gas-phase dissociation Ir(MeCp)(CO) → Ir(CO) + MeCp | r²SCAN-D4//ωB97X-D3(BJ) (remark: not checked against measurements; a ground state's spin is unsure) | dissociation energy at 0 K: 3.21 eV
the gas-phase dissociation SiCpCl3 → SiCl3 + Cp | PBE0-D3(BJ)//ωB97X-D3(BJ) (remark: not checked against measurements) | dissociation energy at 0 K: 3.06 eV
splitting of a free MnO$_3$Cl molecule into neutral MnO$_3$ and Cl fragments | PBE0-D3(BJ)//ωB97X-D3(BJ) (remark: not checked against measurements; the double hybrid and the other functionals disagree) | dissociation energy at 0 K: 2.30 eV
gas-phase dissociation Si(nPr)Cl → Si(nPr) + Cl | ωB97M-V//ωB97X-D3(BJ) (remark: not checked against measurements) | dissociation energy at 0 K: 4.63 eV
the gas-phase dissociation Te(SiH3)Cl → TeCl + SiH3 | r²SCAN-D4//ωB97X-D3(BJ) (remark: not checked against measurements) | dissociation energy at 0 K: 2.38 eV
gas-phase dissociation SnMeI2 → SnI2 + CH3 | PBE0-D3(BJ)//ωB97X-D3(BJ) (remark: not checked against measurements) | dissociation energy at 0 K: 1.12 eV
gas-phase dissociation WCp(NO) → WCp + NO | ωB97M-V//ωB97X-D3(BJ) (remark: not checked against measurements; a ground state's spin is unsure; spin-contaminated; a structure keeps a stray imaginary mode) | dissociation energy at 0 K: 3.64 eV
the gas-phase dissociation MnI(CO)4 → Mn(CO)4 + I | B2GP-PLYP-D3(BJ)//ωB97X-D3(BJ) (remark: not checked against measurements; a ground state's spin is unsure; spin-contaminated) | dissociation energy at 0 K: 3.03 eV
splitting of a free WOCl$_4$(C$_2$H$_4$) molecule into neutral WOCl$_3$(C$_2$H$_4$) and Cl fragments | B2GP-PLYP-D3(BJ)//ωB97X-D3(BJ) (remark: not checked against measurements) | dissociation energy at 0 K: 2.82 eV
the gas-phase dissociation ZrCp(NH2)3 → Zr(NH2)3 + Cp | PBE0-D3(BJ)//ωB97X-D3(BJ) (remark: not checked against measurements) | dissociation energy at 0 K: 3.98 eV
gas-phase dissociation VCl3(OEt) → VCl2(OEt) + Cl | ωB97M-V//ωB97X-D3(BJ) (remark: not checked against measurements) | dissociation energy at 0 K: 2.98 eV
gas-phase dissociation MgH(tBu) → Mg(tBu) + H | ωB97M-V//ωB97X-D3(BJ) (remark: not checked against measurements) | dissociation energy at 0 K: 2.92 eV
the gas-phase dissociation InF2(OH) → InF(OH) + F | PBE0-D3(BJ)//ωB97X-D3(BJ) (remark: not checked against measurements) | dissociation energy at 0 K: 4.28 eV
reaction Sn(OH)(g) → Sn(g) + OH(g) | B2GP-PLYP-D3(BJ)//ωB97X-D3(BJ) (remark: not checked against measurements; an atom's spin-orbit lowering may be too small) | dissociation energy at 0 K: 3.73 eV
gas-phase dissociation hfac → CF3C(O)CHCO + CF3, parent molecule: the neutral radical of the hexafluoroacetylacetonato ligand | PBE0-D3(BJ)//ωB97X-D3(BJ) (remark: not checked against measurements) | dissociation energy at 0 K: 0.92 eV
gas-phase dissociation Si(nBu)Cl3 → SiCl3 + nBu | PBE0-D3(BJ)//ωB97X-D3(BJ) (remark: not checked against measurements) | dissociation energy at 0 K: 3.74 eV
reaction Mo(CO)2(NH3)(g) → Mo(CO)(NH3)(g) + CO(g) | r²SCAN-D4//ωB97X-D3(BJ) (remark: not checked against measurements; a ground state's spin is unsure) | dissociation energy at 0 K: 2.08 eV
gas-phase dissociation InH3(NHMe2) → InH2(NHMe2) + H | CCSD(T)//ωB97X-D3(BJ) (remark: not checked against measurements) | dissociation energy at 0 K: 3.19 eV
splitting of a free SiH$_2$ molecule into neutral SiH and H fragments | PBE0-D3(BJ)//ωB97X-D3(BJ) (remark: not checked against measurements) | dissociation energy at 0 K: 3.08 eV
gas-phase dissociation GeMeCl → GeMe + Cl | CCSD(T)//ωB97X-D3(BJ) (remark: not checked against measurements) | dissociation energy at 0 K: 4.13 eV
splitting of a free RuOBr$_2$ molecule into neutral RuBr$_2$ and O fragments | B2GP-PLYP-D3(BJ)//ωB97X-D3(BJ) (remark: not checked against measurements; a ground state's spin is unsure) | dissociation energy at 0 K: 4.83 eV
reaction Ir(NH$_2$)(g) → Ir(g) + NH$_2$(g) | ωB97M-V//ωB97X-D3(BJ) (remark: not checked against measurements) | dissociation energy at 0 K: 3.11 eV
splitting of a free InOBr molecule into neutral InO and Br fragments | B2GP-PLYP-D3(BJ)//ωB97X-D3(BJ) (remark: not checked against measurements) | dissociation energy at 0 K: 2.86 eV
the gas-phase dissociation AlMe2(SH) → AlMe2 + SH | ωB97M-V//ωB97X-D3(BJ) (remark: not checked against measurements) | dissociation energy at 0 K: 4.28 eV
gas-phase dissociation ZnCl(iPr-amd) → ZnCl + iPr-amd, iPr-amd: N,N'-diisopropylacetamidinato | B2GP-PLYP-D3(BJ)//ωB97X-D3(BJ) (remark: not checked against measurements) | dissociation energy at 0 K: 3.95 eV
the gas-phase dissociation SnCl3(acac) → SnCl3 + acac, acac: acetylacetonato | ωB97M-V//ωB97X-D3(BJ) (remark: not checked against measurements) | dissociation energy at 0 K: 3.09 eV
the gas-phase dissociation ZnMe(iBu) → Zn(iBu) + CH3 | PBE0-D3(BJ)//ωB97X-D3(BJ) (remark: not checked against measurements) | dissociation energy at 0 K: 2.99 eV
splitting of a free SF$_4$ molecule into neutral SF$_3$ and F fragments | B2GP-PLYP-D3(BJ)//ωB97X-D3(BJ) (remark: not checked against measurements) | dissociation energy at 0 K: 3.90 eV
gas-phase dissociation SiCpH2 → SiH2 + Cp | r²SCAN-D4//ωB97X-D3(BJ) (remark: not checked against measurements) | dissociation energy at 0 K: 2.25 eV
splitting of a free GeCl$_3$(NH$_2$) molecule into neutral GeCl$_2$(NH$_2$) and Cl fragments | r²SCAN-D4//ωB97X-D3(BJ) (remark: not checked against measurements) | dissociation energy at 0 K: 3.74 eV
splitting of a free AsO$_2$F molecule into neutral AsOF and O fragments | PBE0-D3(BJ)//ωB97X-D3(BJ) (remark: not checked against measurements) | dissociation energy at 0 K: 2.59 eV
splitting of a free InFBr molecule into neutral InF and Br fragments | r²SCAN-D4//ωB97X-D3(BJ) (remark: not checked against measurements) | dissociation energy at 0 K: 1.50 eV